Simulation summary

When MgNiIr (Imma) is calculated with r²SCAN, the site moments (Ir) is 0.05 μB.
We ran HSE06 on MnFeP4O12 (C2/c) and found that its computed band gap is 4.44 eV.
We ran r2SCAN+U on Rb2KFeF6 (Fm-3m) and found that its energy of formation is -2.95 eV/atom.
We ran r²SCAN on LiScS2 (R-3m) and found that its field gradient Vzz (Li) is 0.008 ×10²¹ V/m², its field gradient's asymmetry (Li) is 0.00, its quadrupole coupling size (Li) is 0.0081 MHz, its highest NQR line (Li) is 0.0041 MHz, its field gradient Vzz (Sc) is 0.047 ×10²¹ V/m² and its field gradient's asymmetry (Sc) is 0.00.
We ran r²SCAN on CdPdF4 (I4/mcm) and found that its mean Bader basin volume (Cd) is 13.6 Å³, its mean Bader basin volume (Pd) is 16.2 Å³ and its mean Bader basin volume (F) is 12.2 Å³.
We ran r2SCAN+rVV10 on Cs6H2Br3Cl (C2/m) and found that its mean electron mass is 0.80 m_e.
When Y6CoCl10 (P-1) is calculated with HSE06, the computed least direct gap is 0.85 eV.
When Y5MgAg6 (Immm) is calculated with r²SCAN, the energy of formation is -0.29 eV/atom.